Calculated properties

Compound, Case, Theory, Remark, Result
a Si vacancy near the interface of SiO2 on Si0.5Ge0.5(001) strained to Si, "7.9 Å into the Si0.5Ge0.5 from interface 1, at a site bonded to 2 Ge + 2 Si", DFT-r2SCAN, one site in one model; the same calculation in HSE06 missed its lab check, defect transition level (0/-1) above EV of Si0.5Ge0.5 0.03 eV; defect transition level (-1/-2) above EV of Si0.5Ge0.5 0.33 eV
a Si vacancy near the interface of HfO2/SiO2 on Si0.5Ge0.5(001) strained to Si, "7.4 Å into the Si0.5Ge0.5 from interface 1, the upper (001) face of Si0.5Ge0.5 against SiO2, at a site bonded to 4 Si", DFT-r2SCAN, one site in one model; one charge is only metastable; a nearby site is lower; a lower state of another sort isn't counted; not converged with the cell's size; the same calculation in HSE06 missed its lab check, defect transition level (0/-1) above EV of Si0.5Ge0.5 -0.06 eV
Ge vacancy with added H near the interface of pseudomorphic Si0.5Ge0.5 on Si(001), distance from interface 1 into the Si0.5Ge0.5: 3.5 Å, TASK, one site in one model; one charge is only metastable; the same calculation in HSE06 missed its lab check, defect transition level (+1/0) above EV of Si0.5Ge0.5 -0.31 eV